First-principles data

## cubic Si (space group Fd$\bar{3}$m), interstitial Ga at the 90° Shockley partial, Burgers vector 1/6⟨112⟩, line along ⟨110⟩, glide plane (111), core structure: glide set, with the single-period reconstruction, one defect per 15.4 Å of line
DFT (r2SCAN) results
distance between gallium and its closest atom in the bulk, charge +1: 2.48 Å
Löwdin atomic charge on Ga in the bulk (q = +1): -0.04 e